First-principles data

r²SCAN-D4//ωB97X-D3(BJ) gives VCl4 + SiH3 → VCl3 + SiH3Cl (abstraction, gas phase) (remark: the same calculation in ωB97M-V missed its lab check on transition metals' reaction enthalpies) a reaction enthalpy at 298 K of -112.5 kJ/mol.
r²SCAN-D4//PBE0-D3(BJ) predicts that the gas-phase reaction W(NtBu)2H(NMe2) → W(NtBu)2 + HNMe2 (remark: not checked against measurements) has a reaction enthalpy at 298 K of 340.7 kJ/mol.